Task: estimate the r2SCAN meta-GGA result for MgScGaS4 in Imma.
Answer: bulk over shear modulus 2.03, longitudinal sound speed 6.59 km/s, transverse sound speed 3.59 km/s, mean sound speed 4.01 km/s, Debye temperature 438 K and minimum lattice thermal conductivity 1.0 W/(m K)

Q: What does r2SCAN meta-GGA give for Ti5VRu4 in #123 (remark: metallic, and in good metals electrons carry most of the heat)?
A: The bulk over shear modulus is 1.87, the longitudinal sound speed is 6.52 km/s, the transverse sound speed is 3.64 km/s, the mean sound speed is 4.06 km/s, the Debye temperature is 493 K and the minimum lattice thermal conductivity is 1.3 W/(m K).

Q: What does r2SCAN meta-GGA give for La3Ni2PdSn3 in #189 (remark: metallic, and in good metals electrons carry most of the heat)?
A: The bulk over shear modulus is 2.06, the longitudinal sound speed is 4.17 km/s, the transverse sound speed is 2.27 km/s, the mean sound speed is 2.53 km/s, the Debye temperature is 265 K and the minimum lattice thermal conductivity is 0.60 W/(m K).

Q: What does r²SCAN+rVV10 give for NiAlTe in R3m (remark: metallic, and in good metals electrons carry most of the heat)?
A: The bulk over shear modulus is 1.72, the longitudinal sound speed is 3.79 km/s, the transverse sound speed is 2.17 km/s, the mean sound speed is 2.41 km/s, the Debye temperature is 266 K and the minimum lattice thermal conductivity is 0.62 W/(m K).

Task: estimate the r²SCAN+U result for MgCrF4 in #15.
Answer: bulk over shear modulus 1.73, longitudinal sound speed 5.58 km/s, transverse sound speed 3.19 km/s, mean sound speed 3.54 km/s, Debye temperature 463 K and minimum lattice thermal conductivity 1.3 W/(m K)

Q: What does r2SCAN meta-GGA give for TaNbGa2 in #26 (remark: metallic, and in good metals electrons carry most of the heat)?
A: The bulk over shear modulus is 1.85, the longitudinal sound speed is 5.38 km/s, the transverse sound speed is 3.01 km/s, the mean sound speed is 3.36 km/s, the Debye temperature is 393 K and the minimum lattice thermal conductivity is 0.98 W/(m K).

Task: estimate the r2SCAN meta-GGA result for Sc4Bi2AsP in #10 (remark: metallic, and in good metals electrons carry most of the heat).
Answer: bulk over shear modulus 1.78, longitudinal sound speed 4.67 km/s, transverse sound speed 2.64 km/s, mean sound speed 2.94 km/s, Debye temperature 307 K and minimum lattice thermal conductivity 0.68 W/(m K)

Q: What does r2SCAN meta-GGA give for Pd2P2O7 (palladium pyrophosphate) in #12?
A: The bulk over shear modulus is 2.10, the longitudinal sound speed is 5.25 km/s, the transverse sound speed is 2.83 km/s, the mean sound speed is 3.16 km/s, the Debye temperature is 403 K and the minimum lattice thermal conductivity is 1.1 W/(m K).

Task: estimate the r2SCAN meta-GGA result for SrAl2O4 (strontium aluminate) in #178.
Answer: bulk over shear modulus 2.09, longitudinal sound speed 6.65 km/s, transverse sound speed 3.59 km/s, mean sound speed 4.01 km/s, Debye temperature 499 K and minimum lattice thermal conductivity 1.3 W/(m K)

Q: What does r2SCAN meta-GGA give for Li8N2Se in #109?
A: The bulk over shear modulus is 1.38, the longitudinal sound speed is 6.85 km/s, the transverse sound speed is 4.15 km/s, the mean sound speed is 4.59 km/s, the Debye temperature is 613 K and the minimum lattice thermal conductivity is 1.7 W/(m K).

Task: estimate the r2SCAN meta-GGA result for TaNiIrGa in #119 (remark: metallic, and in good metals electrons carry most of the heat).
Answer: bulk over shear modulus 3.05, longitudinal sound speed 4.80 km/s, transverse sound speed 2.29 km/s, mean sound speed 2.58 km/s, Debye temperature 317 K and minimum lattice thermal conductivity 0.89 W/(m K)

Task: estimate the r²SCAN+U result for BaCo(CO3)2 in #2.
Answer: bulk over shear modulus 2.82, longitudinal sound speed 5.25 km/s, transverse sound speed 2.58 km/s, mean sound speed 2.89 km/s, Debye temperature 372 K and minimum lattice thermal conductivity 1.1 W/(m K)

Task: estimate the r²SCAN+U result for Y3CoO6 in #36.
Answer: bulk over shear modulus 2.41, longitudinal sound speed 6.47 km/s, transverse sound speed 3.34 km/s, mean sound speed 3.74 km/s, Debye temperature 471 K and minimum lattice thermal conductivity 1.3 W/(m K)

Task: estimate the r2SCAN meta-GGA result for Zr5Ge2Sb in #140 (remark: metallic, and in good metals electrons carry most of the heat).
Answer: bulk over shear modulus 1.73, longitudinal sound speed 5.52 km/s, transverse sound speed 3.16 km/s, mean sound speed 3.51 km/s, Debye temperature 381 K and minimum lattice thermal conductivity 0.88 W/(m K)

Task: estimate the r2SCAN meta-GGA result for Ti5Pd3 in #123 (remark: metallic, and in good metals electrons carry most of the heat).
Answer: bulk over shear modulus 2.71, longitudinal sound speed 5.57 km/s, transverse sound speed 2.77 km/s, mean sound speed 3.11 km/s, Debye temperature 368 K and minimum lattice thermal conductivity 0.98 W/(m K)

Task: estimate the r²SCAN+rVV10 result for C6H2Cl3OTl in #15.
Answer: bulk over shear modulus 1.98, longitudinal sound speed 2.69 km/s, transverse sound speed 1.48 km/s, mean sound speed 1.65 km/s, Debye temperature 199 K and minimum lattice thermal conductivity 0.52 W/(m K)